{"compound": "Ni3Pt3Sc2", "space_group": "Pmmm", "method": "r²SCAN", "second-order elastic constant C11 [GPa]": 283, "second-order elastic constant C12 [GPa]": 147, "second-order elastic constant C13 [GPa]": 140, "second-order elastic constant C22 [GPa]": 285, "second-order elastic constant C23 [GPa]": 134, "second-order elastic constant C33 [GPa]": 269}
{"compound": "Ag2Ge2LaSr", "space_group": "P-3m1", "method": "r²SCAN", "second-order elastic constant C11 [GPa]": 118, "second-order elastic constant C12 [GPa]": 51.8, "second-order elastic constant C13 [GPa]": 44.2, "second-order elastic constant C33 [GPa]": 62.5, "second-order elastic constant C44 [GPa]": 31.8, "second-order elastic constant C14 [GPa]": -3.3}
{"compound": "LaCuMnSe3", "space_group": "P21/m", "method": "r²SCAN", "second-order elastic constant C11 [GPa]": 74.7, "second-order elastic constant C12 [GPa]": 37.3, "second-order elastic constant C13 [GPa]": 45.4, "second-order elastic constant C22 [GPa]": 129, "second-order elastic constant C23 [GPa]": 41.4, "second-order elastic constant C33 [GPa]": 102}
{"compound": "UO2(C2O4)·3H2O", "space_group": "P21/c", "method": "r2SCAN+rVV10", "second-order elastic constant C44 [GPa]": 5.9, "second-order elastic constant C55 [GPa]": 22.6, "second-order elastic constant C66 [GPa]": 3.7, "second-order elastic constant C15 [GPa]": 10.0, "second-order elastic constant C25 [GPa]": 8.8, "second-order elastic constant C35 [GPa]": 15.0}
{"compound": "Ti4In", "space_group": "Immm", "method": "r²SCAN", "second-order elastic constant C11 [GPa]": 209, "second-order elastic constant C12 [GPa]": 102, "second-order elastic constant C13 [GPa]": 25.6, "second-order elastic constant C22 [GPa]": 122, "second-order elastic constant C23 [GPa]": 86.9, "second-order elastic constant C33 [GPa]": 204}
{"compound": "C5NbZr5", "space_group": "C2/m", "method": "r²SCAN", "second-order elastic constant C44 [GPa]": 136, "second-order elastic constant C55 [GPa]": 148, "second-order elastic constant C66 [GPa]": 135, "second-order elastic constant C15 [GPa]": -3.1, "second-order elastic constant C25 [GPa]": 1.7, "second-order elastic constant C35 [GPa]": 2.1}
{"compound": "AgPt(PO4)2", "space_group": "P-1", "method": "r²SCAN", "second-order elastic constant C24 [GPa]": -1.0, "second-order elastic constant C25 [GPa]": 14.4, "second-order elastic constant C26 [GPa]": 1.6, "second-order elastic constant C34 [GPa]": 13.4, "second-order elastic constant C35 [GPa]": 24.7, "second-order elastic constant C36 [GPa]": 8.9}
{"compound": "CaLa2CrO6", "space_group": "P-1", "method": "r2SCAN+U", "second-order elastic constant C11 [GPa]": 208, "second-order elastic constant C12 [GPa]": 126, "second-order elastic constant C13 [GPa]": 110, "second-order elastic constant C22 [GPa]": 182, "second-order elastic constant C23 [GPa]": 111, "second-order elastic constant C33 [GPa]": 241}
{"compound": "Ba2HO9V3", "space_group": "P21/m", "method": "r2SCAN+U", "second-order elastic constant C11 [GPa]": 132, "second-order elastic constant C12 [GPa]": 63.1, "second-order elastic constant C13 [GPa]": 44.0, "second-order elastic constant C22 [GPa]": 115, "second-order elastic constant C23 [GPa]": 58.7, "second-order elastic constant C33 [GPa]": 167}
{"compound": "PSr", "space_group": "P-62m", "method": "r2SCAN+rVV10", "second-order elastic constant C11 [GPa]": 87.2, "second-order elastic constant C12 [GPa]": 34.6, "second-order elastic constant C13 [GPa]": 28.4, "second-order elastic constant C33 [GPa]": 90.0, "second-order elastic constant C44 [GPa]": 33.1}
{"compound": "CGaRuY2", "space_group": "P4/mmm", "method": "r²SCAN", "second-order elastic constant C11 [GPa]": 210, "second-order elastic constant C12 [GPa]": 29.5, "second-order elastic constant C13 [GPa]": 64.1, "second-order elastic constant C33 [GPa]": 362, "second-order elastic constant C44 [GPa]": 47.7, "second-order elastic constant C66 [GPa]": 30.2}
{"compound": "B6Ge2O16Sr3", "space_group": "P-1", "method": "r²SCAN", "second-order elastic constant C24 [GPa]": 9.8, "second-order elastic constant C25 [GPa]": 1.2, "second-order elastic constant C26 [GPa]": 8.9, "second-order elastic constant C34 [GPa]": 19.2, "second-order elastic constant C35 [GPa]": 2.1, "second-order elastic constant C36 [GPa]": -5.0}
{"compound": "Sc4N", "space_group": "C2/c", "method": "r²SCAN", "second-order elastic constant C46 [GPa]": -2.2}
{"compound": "As3Sc8Se4", "space_group": "C2/m", "method": "r²SCAN", "second-order elastic constant C46 [GPa]": 0.6}
{"compound": "Sr2BiSbO6", "space_group": "P21/c", "method": "r²SCAN", "second-order elastic constant C44 [GPa]": 64.7, "second-order elastic constant C55 [GPa]": 53.5, "second-order elastic constant C66 [GPa]": 72.0, "second-order elastic constant C15 [GPa]": -0.6, "second-order elastic constant C25 [GPa]": 11.1, "second-order elastic constant C35 [GPa]": -13.3}
{"compound": "F2Gd2OSe", "space_group": "P63/m", "method": "r²SCAN", "second-order elastic constant C11 [GPa]": 149, "second-order elastic constant C12 [GPa]": 56.4, "second-order elastic constant C13 [GPa]": 60.0, "second-order elastic constant C33 [GPa]": 197, "second-order elastic constant C44 [GPa]": 51.3}
{"compound": "Ge2Ru2Sm3", "space_group": "Pbcm", "method": "r²SCAN", "second-order elastic constant C11 [GPa]": 137, "second-order elastic constant C12 [GPa]": 70.2, "second-order elastic constant C13 [GPa]": 85.8, "second-order elastic constant C22 [GPa]": 148, "second-order elastic constant C23 [GPa]": 80.9, "second-order elastic constant C33 [GPa]": 148}
{"compound": "Sr2RhZn2", "space_group": "C2/m", "method": "r²SCAN", "second-order elastic constant C46 [GPa]": 2.8}
{"compound": "Mn6(PO4)4·H2O", "space_group": "Cc", "method": "r2SCAN+U", "second-order elastic constant C46 [GPa]": 1.8}
{"compound": "Ag2NiS4V", "space_group": "P-42m", "method": "r²SCAN", "second-order elastic constant C11 [GPa]": 56.6, "second-order elastic constant C12 [GPa]": 15.4, "second-order elastic constant C13 [GPa]": 15.4, "second-order elastic constant C33 [GPa]": 84.3, "second-order elastic constant C44 [GPa]": 9.1, "second-order elastic constant C66 [GPa]": 5.9}
{"compound": "calcium tin oxide", "space_group": "P21/c", "method": "r²SCAN", "second-order elastic constant C46 [GPa]": -30.4}
{"compound": "IrMgNd2O6", "space_group": "P21/c", "method": "r²SCAN", "second-order elastic constant C11 [GPa]": 243, "second-order elastic constant C12 [GPa]": 166, "second-order elastic constant C13 [GPa]": 113, "second-order elastic constant C22 [GPa]": 228, "second-order elastic constant C23 [GPa]": 116, "second-order elastic constant C33 [GPa]": 299}
{"compound": "C22H30FeO4", "space_group": "P-1", "method": "r2SCAN+rVV10", "second-order elastic constant C45 [GPa]": -0.9, "second-order elastic constant C46 [GPa]": -1.5, "second-order elastic constant C56 [GPa]": -1.7}
{"compound": "Cu3GaZr4", "space_group": "Pmm2", "method": "r²SCAN", "second-order elastic constant C11 [GPa]": 148, "second-order elastic constant C12 [GPa]": 98.3, "second-order elastic constant C13 [GPa]": 95.9, "second-order elastic constant C22 [GPa]": 194, "second-order elastic constant C23 [GPa]": 95.1, "second-order elastic constant C33 [GPa]": 201}